DFT results

Li4HF3 [Pm-3m] by PBEsol -> volume 8.1 Å³/atom
GaPtMg [P-62m] by MACE-MPA-0 (machine-learned potential) -> energy of formation -0.73 eV/atom
Ga4Ni4Ru3FeMn4 [P-43m] by AM05 -> density of states within about 0.4 eV of the Fermi level 0.738 states/eV per atom, spin polarisation near the Fermi level 47.92 %, largest spin moment on one atom 3.040 μB
GaScAg2S4 [I-42m] by HSE06 -> energy of formation -0.93 eV/atom